First-principles data

trirutile VTa<sub>2</sub>O<sub>6</sub> (-1% biaxial strain in the (100) plane) was studied in PBEsol (remark: not the ground state), where its maximum site-projected spin moment equals 2.103 μB, its E<sub>strain</sub> equals 1.680 meV per atom and its average in-plane stress (σ<sub>xx</sub> + σ<sub>yy</sub>)/2 (tensile > 0) equals -2.264 GPa.
Co2PtNiSi4 in Amm2 was studied in OFR2 (remark: doubtful: it includes the strain energy of another functional's geometry), where its formation energy from the elements equals -0.4 eV/atom.
SnMnTlKI<sub>6</sub> in R3, No. 146 was studied in HSE06, where its maximum site-projected spin moment equals 4.549 μB.
Within HSE06, FeLu<sub>3</sub>O<sub>6</sub> in Cmc2<sub>1</sub>, No. 36 (on the lattice of La3FeO6) (remark: doubtful: a control may not isolate what it is meant to, or may not be quite as described) is found to have a strong-absorption onset (α = 10 μm⁻¹) of 5.075 eV.
Within BEEF-vdW, La2Ni4InSi3 in P-4m2 (-4.5% uniaxial strain along [100]) is found to have a mean atomic volume of 17 A^3/atom.
Within r2SCAN, AlTi<sub>5</sub>ZrSb<sub>2</sub> in Amm2, No. 38 is found to have a ρ of 5.812 g/cm3, an average nearest-neighbor distance ⟨d<sub>NN</sub>⟩ of 2.704 Å, a lattice parameter a of 3.778 Å, a cell parameter along the b axis of 12.50 Å, a lattice parameter c of 7.274 Å and an average distance from the Sb site to its 9 nearest neighbors of 2.876 Å.
α-carbon tetrafluoride (at 4 GPa) was studied in r2SCAN+D4, where its effective mass of electrons equals 0.65 m₀.
antimony trisulfide in P2<sub>1</sub>/m, No. 11 was studied in OFR2 (remark: doubtful: it includes the strain energy of another functional's geometry), where its formation energy from the elements equals -0.3 eV/atom. Experiment gives Sb2S3 (Pnma) a formation enthalpy of -36 kcal/mol (298 K).
MnFe2Pt in I-4m2 (on the lattice of MoFe2Pt) was studied in PBEsol (remark: doubtful), where its net spin moment equals 1.8 μ_B/atom.
Within PBEsol, In2TaNbO8 in P2 is found to have a lattice parameter a of 4.845 Å, a cell parameter along the b axis of 5.802 Å, a lattice parameter c of 5.159 Å, a ρ of 7.232 g/cm3, an average nearest-neighbor distance ⟨d<sub>NN</sub>⟩ of 1.961 Å and an interaxial angle β in the conventional cell of 91.15 °.
C<sub>2</sub>H<sub>8</sub>ClNOGe in P-1, No. 2 (at 4.5 GPa) was studied in DD-RSH-CAM, where its calculated min. direct gap equals 7.665 eV.
Al<sub>4</sub>Ga<sub>4</sub>Sb<sub>5</sub>As<sub>3</sub> in P3m1, No. 156 (-2.25% biaxial strain in the (11-20) plane) was studied in r2SCAN, where its calculated energy gap equals 0.0 eV.
gray arsenic (+1.2% biaxial strain in the (0001) plane) was studied in PET-OMat-S+D3(BJ) (machine-learned potential), where its softest optical mode frequency at q = 0 (negative if unstable) equals 165.8 cm-1.
Within SevenNet-l3i5 (machine-learned potential), LaAuO3 in Pm-3m (remark: without LO-TO splitting) is found to have a highest-frequency Γ mode without LO–TO splitting of 621 cm-1.
Fe<sub>2</sub>BiScO<sub>6</sub> in R3, No. 146 (spins ferromagnetic) was studied in rVV10+U, where its maximum site-projected spin moment equals 4.286 μB.
Within HSEsol, Au<sub>4</sub>Ti in I4/m, No. 87 (-2% biaxial strain in the (001) plane) is found to have a calculated energy gap of 0.0 eV.
C10H4Cl5NO2S in P-1 (-3% uniaxial strain along [001], other dimensions held) was studied in r2SCAN+D3(BJ), where its softest optical mode frequency at q = 0 (negative if unstable) equals 34.90 cm-1.
Pt<sub>2</sub>SnSSe<sub>5</sub> in P3m1, No. 156 (+2% biaxial strain in the (0001) plane) was studied in r2SCAN+D3(BJ), where its lattice strain Δd/d<sub>0</sub> of the (0001) planes equals -3.524 %.
Within LDA+SOC, Bi<sub>2</sub>Ca<sub>2</sub>KCs in P4mm, No. 99 is found to have a softest optical mode frequency at q = 0 (negative if unstable) of 43.66 cm-1.
SrMg5P4 in P-3m1 was studied in SOGGA, where its mean atomic volume equals 21 A^3/atom.
An isolated sheet of As<sub>4</sub>S<sub>3</sub>Te<sub>3</sub> (+1.5% biaxial strain in its plane) was studied in LDA, where its directionally averaged hole effective mass (harmonic mean) equals 0.592 m₀, its E<sub>strain</sub> equals 2.786 meV per atom and its average in-plane stress (tensile positive) equals 1.148 N/m.
Within TM, WCrN<sub>2</sub> in Cm, No. 8 (-2.25% biaxial strain in the (001) plane) is found to have a D(E) averaged from about 0.4 eV below to about 0.4 eV above E<sub>F</sub> of 0.424 states/eV per atom and a maximum site-projected spin moment of 2.221 μB.
Mo<sub>5</sub>Ta<sub>2</sub> in R-3m, No. 166 was studied in r2SCAN, where its lattice parameter a equals 4.507 Å, its lattice parameter c equals 19.43 Å, its ρ equals 12.27 g/cm3, its average nearest-neighbor distance ⟨d<sub>NN</sub>⟩ equals 2.721 Å, its d<sub>min</sub>(Ta–first shell) equals 2.758 Å and its maximum first-shell Ta–neighbour separation r<sub>max</sub> equals 3.181 Å.
CdSnPbSe<sub>3</sub> in I4mm, No. 107 (on the lattice of PbSnZnSe3) was studied in BEEF-vdW, where its D(E) averaged from about 0.2 eV below to about 0.2 eV above E<sub>F</sub> equals 0.070 states/eV per atom.